compound, system, theory, remark, result
HCOOH(a) → HCO(a) + OH(a) on Mo(321) precovered with 3.6 × 10¹⁴ N(CH₃)₂/cm², 1.11 nm² cell, r2SCAN+rVV10//rev-vdW-DF2, "the same calculation in rev-vdW-DF2 missed its lab check on clean surfaces' barriers; only an estimate, as no saddle converged", "activation barrier from the adsorbed reactant 0.15 eV; reverse activation barrier from the separately adsorbed products 2.02 eV; energy of the transition state less that on the clean surface, both relative to the gas 0.17 eV"
reaction [CH3][N]1[SiH2]2[N]([CH3])[C]12[CH3]* → cyclo[C(CH3)(NCH3)N(CH3)SiH2]* on Ni/Si-terminated NiSi(010) (axes b < a < c), -, optB88-vdW//rev-vdW-DF2, the same calculation in rev-vdW-DF2 missed its lab check; a bond is so stretched that an adsorbate may be little more than its pieces; further bonds break past the saddle; the top lies below the separated reactants or products, activation barrier from the adsorbed reactant 0.25 eV
the reaction Ru(acac)3* → Ru(acac)2* + acac* on Ru(0001) precovered with 5.0 O per nm², "1.59 nm² cell, acac: acetylacetonate", optB88-vdW//rev-vdW-DF2, "the same calculation in rev-vdW-DF2 missed its lab check on clean surfaces' barriers; the barrier may be far too high, as the path may not begin at the reactant's lowest pose; DFT didn't follow the whole path", activation barrier from the adsorbed reactant 0.97 eV
reaction TaCp(CO)2* → Ta(CO)2* + (Cp)* on N-terminated ε-TaN(10-11), -, r2SCAN+rVV10//rev-vdW-DF2, the same calculation in rev-vdW-DF2 missed its lab check; a pose with a barely broken bond is lower; a much lower path may exist, activation barrier from the adsorbed reactant 1.18 eV
"SiHI(ads) → SiH(ads) + I(ads) on HfSi(210) (Si termination, b < c < a setting)", -, optB88-vdW//rev-vdW-DF2, the same calculation in rev-vdW-DF2 missed its lab check, activation barrier from the adsorbed reactant 0.08 eV
cyclo[C(O)CCH₂CHCHCCHCH]* → cyclo[C(O)CCHCHCHCCHCH]* + H* on Rh(100), -, optB88-vdW//rev-vdW-DF2, the same calculation in rev-vdW-DF2 missed its lab check, activation barrier from the adsorbed reactant 0.91 eV
the reaction Ir(EtCp)(chd)* → Ir(cyclo[CH2CHCHCHCHCH])(EtCp)* + H* on Ir(211) precovered with 7.7 NH per nm², "1.82 nm² cell, chd: 1,3-cyclohexadiene", optB88-vdW//rev-vdW-DF2, "the same calculation in rev-vdW-DF2 missed its lab check on clean surfaces' barriers; an adsorbate's ring lies on the surface, and has nearly left its metal", activation barrier from the adsorbed reactant 0.78 eV
reaction Al(N(CH3)2)3* → Al(N(CH3)2)2* + N(CH3)2* on Al/Ni-terminated NiAl(110) precovered with 21.9 Ni per nm², 1.64 nm² cell, RPBE//rev-vdW-DF2, may include the slab's own magnetism; the program warned about an electronic state, "activation barrier from the adsorbed reactant 0.30 eV; energy of the transition state relative to the gas-phase reactant -1.22 eV; energy of the transition state less that on the clean surface, both relative to the gas -1.11 eV"
Ti(CH₃)Cl₃* dissociation into Ti(CH₃)Cl₂* and Cl* on the Si-terminated C49-TiSi₂(021) surface (a < c < b), -, r2SCAN+rVV10//rev-vdW-DF2, "the same calculation in rev-vdW-DF2 missed its lab check; an adsorbed state has a lower form, perhaps behind a barrier; DFT didn't follow the whole path", activation barrier from the adsorbed reactant 0.14 eV
reaction CCHCHCHC* → CHCHCHC* + C* on theta-CuAl₂(101) with mixed Al/Cu termination, -, r2SCAN+rVV10//rev-vdW-DF2, the same calculation in rev-vdW-DF2 missed its lab check; the surface itself rearranges, activation barrier from the adsorbed reactant 1.44 eV
breakdown of SiI₂N(CH₃)₂ already adsorbed on Si/Ti-terminated Ti₅Si₃(0001) into N(CH₃)₂* and SiI₂*, -, rev-vdW-DF2, this method missed its lab check; the program warned about an electronic state, activation barrier from the adsorbed reactant 1.24 eV
reaction Al(N(CH3)2)2* → Al(N(CH3)2)* + N(CH3)2* on Al/Rh-terminated RhAl(110) precovered with 11.9 Al per nm², 1.01 nm² cell, optB88-vdW//rev-vdW-DF2, the same calculation in rev-vdW-DF2 missed its lab check on clean surfaces' barriers, "activation barrier from the adsorbed reactant 0.87 eV; reverse activation barrier from the separately adsorbed products 1.02 eV; energy of the transition state less that on the clean surface, both relative to the gas 0.43 eV"
splitting of chemisorbed AlH₂(CH₃) into adsorbed AlH(CH₃) and a hydrogen adatom on Al-terminated Ni₂Al₃(101̄1), -, rev-vdW-DF2, this method missed its lab check, activation barrier from the adsorbed reactant 0.29 eV; energy of the transition state relative to the gas-phase reactant -2.01 eV
"CH₂CHC* → CHCHC* + H* on D0₂₃-ZrAl₃(110), Al-terminated", -, RPBE//rev-vdW-DF2, -, activation barrier from the adsorbed reactant 1.51 eV
reaction Hf(CH3O)(MeCp)(CH3)* → Hf(MeCp)(CH3)* + CH3O* on Hf/N-terminated HfN(100), -, RPBE//rev-vdW-DF2, -, activation barrier from the adsorbed reactant 1.12 eV
reaction Si(CH3)(OC(CH3)(CHC(CH3)(O)))* → acac* + SiCH3* on Pt(111), acac: acetylacetonate, optB88-vdW//rev-vdW-DF2, the same calculation in rev-vdW-DF2 missed its lab check, activation barrier from the adsorbed reactant 0.94 eV
the reaction Sc(Me-amd)Cp2* → ScCp2* + Me-amd* on Al/Sc-terminated Al3Sc(111) precovered with 2.0 (Cp) per nm², "2.03 nm² cell, Me-amd: N,N'-dimethylacetamidinate", r2SCAN+rVV10//rev-vdW-DF2, "the same calculation in rev-vdW-DF2 missed its lab check on clean surfaces' barriers; the barrier may be too high, as the path starts above the reactants' lowest state; the layer rearranges into a higher form than its reference, and a lower one may exist; DFT didn't follow the whole path", activation barrier from the adsorbed reactant 2.84 eV; energy of the transition state relative to the gas-phase reactant 1.79 eV
decomposition of chemisorbed or physisorbed CHCOH to surface-bound CCOH and H on Al/Ru-terminated RuAl(110), -, optB88-vdW//rev-vdW-DF2, the same calculation in rev-vdW-DF2 missed its lab check, activation barrier from the adsorbed reactant 0.99 eV; energy of the transition state relative to the gas-phase reactant -2.30 eV
"dissociation of adsorbed MoBr₄ into adsorbed MoBr₃ and Br on the H-covered, Si-terminated Mo₃Si(110) surface (14.8 H nm⁻²)", 1.35 nm² cell, optB88-vdW//rev-vdW-DF2, "the same calculation in rev-vdW-DF2 missed its lab check on clean surfaces' barriers; the layer rearranges into a higher form than its reference, and a lower one may exist; an adsorbed state may be short-lived", activation barrier from the adsorbed reactant 0.35 eV
decomposition of chemisorbed or physisorbed CH₃NC(CH₃)NCH₂ to surface-bound CH₃NC(CH₃)NCH and H on Co/Si-terminated CoSi₂(110), -, r2SCAN+rVV10//rev-vdW-DF2, the same calculation in rev-vdW-DF2 missed its lab check, activation barrier from the adsorbed reactant 0.87 eV; energy of the transition state relative to the gas-phase reactant -2.87 eV
"elementary step CH₃C(CH₂)NH₂* → CH₂C(CH₂)NH₂* + H* on the Al/Cu-terminated η2-CuAl(001) surface, with cell axes ordered b < c < a", -, rev-vdW-DF2, this method missed its lab check, activation barrier from the adsorbed reactant 1.30 eV; energy of the transition state relative to the gas-phase reactant -0.68 eV
reaction SiCl4* → SiCl3* + Cl* on Si-terminated IrSi(011) (axes b < a < c) precovered with 7.6 Cl per nm², 1.57 nm² cell, optB88-vdW//rev-vdW-DF2, "the same calculation in rev-vdW-DF2 missed its lab check on clean surfaces' barriers; the barrier may be too high, as the path starts above the reactants' lowest state; the layer rearranges into a higher form than its reference, and a lower one may exist", "activation barrier from the adsorbed reactant 2.59 eV; energy of the transition state relative to the gas-phase reactant 2.11 eV; energy of the transition state less that on the clean surface, both relative to the gas 1.78 eV"
MoF₆(ads) → MoF₅(ads) + F(ads) on tetragonal MoSi₂(110) (Mo/Si termination), -, RPBE//rev-vdW-DF2, DFT didn't follow the whole path, activation barrier from the adsorbed reactant 0.42 eV; energy of the transition state relative to the gas-phase reactant -0.71 eV